Calculated properties

| crystal | case | theory | remark | Ga 1s binding energy shift without final-state effects, relative to the Ga average in the defect-free film [eV] | initial-state gallium 1s core-electron binding energy minus that of the same atom without the defect [eV] |
|---|---|---|---|---|---|
| amorphous Ga-Zn oxide (Ga:Zn = 5:1) | Ga atom (bonded to 4 O and 1 H; to 5 O without the defect; 1.99 Å from the defect) at an O vacancy holding two H (charge +2; as one H on metal and a hydroxyl; the missing O was bonded to 3 Ga; nearest metals Ga at 1.8 Å, Ga at 2.0 Å, Ga at 2.2 Å, Ga at 3.1 Å and Zn at 3.6 Å) | r²SCAN | not checked against measurements; a learned potential made the glass; without the cell's charged background, about 0.2 eV higher per unit of positive charge; with the core hole its sign may differ | 0.51 | 0.46 |